Q: What does HSE give for near-interfacial V_O in a stack of nitrided SiO₂ on the polar basal planes of 4H-SiC (3.0 Å inside amorphous SiO₂ from interface 1 between nitrided SiO₂ and the (0001) Si face of 4H-SiC, 2-fold Si-coordinated site) (remark: one site in one model; this method missed its lab check)?
A: The Fermi contact coupling of 29Si at the atom carrying the most spin, charge state +1 is -1227.6 MHz.

Task: estimate the HSE result for a Si dangling bond (backed by three Si, a model of the Pb1 centre) near the interface of SiO₂ on Si(001), model 2 (z = 1.1 Å into Si, with z = 0 at interface 2) (remark: one site in one model; this method missed its lab check).
Answer: Fermi contact coupling of 29Si at the atom carrying the most spin, charge state 0 -310.4 MHz